* Ag10AuPt in Cm, #8: r2SCAN minimum first-shell distance around Au 2.873 Å, longest Au–neighbour distance in the first coordination sphere 2.906 Å
* Zn4Au4Sr5BaAs8 in C2/m, #12: r2SCAN minimum first-shell distance around Au 2.530 Å, longest Au–neighbour distance in the first coordination sphere 2.578 Å
* Au5Cr in C2/m, #12: PBEsol minimum first-shell distance around Au 2.784 Å, longest Au–neighbour distance in the first coordination sphere 2.900 Å
* Au2CaGeS2Se2 in C2, #5: HSE06+D3 minimum first-shell distance around Au 2.316 Å, longest Au–neighbour distance in the first coordination sphere 2.433 Å
* CdAu2SiS3Te in Cm, #8: HSE06 minimum first-shell distance around Au 2.350 Å, longest Au–neighbour distance in the first coordination sphere 2.414 Å
* BiAuTe in C2/c, #15: HSE06 minimum first-shell distance around Au 2.736 Å, longest Au–neighbour distance in the first coordination sphere 3.360 Å
* Na2AuCoO4 in Pm: PBEsol minimum first-shell distance around Au 1.982 Å, longest Au–neighbour distance in the first coordination sphere 1.989 Å
* Au2Ag5 in C2/m, #12: r2SCAN minimum first-shell distance around Au 2.892 Å, longest Au–neighbour distance in the first coordination sphere 2.955 Å
* Au2Ca5 in C2/c, #15: r2SCAN minimum first-shell distance around Au 2.976 Å, longest Au–neighbour distance in the first coordination sphere 3.636 Å